DFT results

- TiSi2 (Fddd, #70), random distribution of Ta on the Ti sublattice, defect-to-lattice-site ratio 6.2:100, corresponding to 19% of the titanium positions: PBEsol closest Ta···Ta contact 3.17 Å, smallest separation between any tantalum atom and its nearest titanium neighbour 3.16 Å, smallest separation between any tantalum atom and its nearest silicon neighbour 2.56 Å, closest Ti···Ti contact 3.17 Å, smallest separation between any titanium atom and its nearest silicon neighbour 2.51 Å, closest Si···Si contact 2.49 Å